## Fe-Rh-Pt compound FeRh2Pt in I-4m2
r2SCAN results
Fe local moment: 3.39 Bohr magnetons
Pt local moment: 0.24 Bohr magnetons

## rubidium lithium thorium oxide Rb2Li2ThO4 in C2/m
r2SCAN results
hole effective mass at 11° from the normal to the bc plane: 4.1 m_e
effective mass of holes in the b direction: 5.2 m_e
hole effective mass at 11° from the c axis: 14 m_e

## Sc-Zr-Zn compound Sc2ZrZn in P4mm
r2SCAN results
unscreened plasma frequency: 1.82 eV
r.m.s. Fermi speed: 1.79 ×10⁵ m/s
ρλ: 32.0 ×10⁻¹⁶ Ω m²
lowest Drude plasma frequency: 0.72 eV
largest principal value of ωp: 2.17 eV
ρλ along the most favorable axis: 23.2 ×10⁻¹⁶ Ω m²

## indium tin selenide In3SnSe4 in I4/mmm
r2SCAN+rVV10 results
product of resistivity and electron mean free path along the least favourable axis: 18.7 ×10⁻¹⁶ Ω m²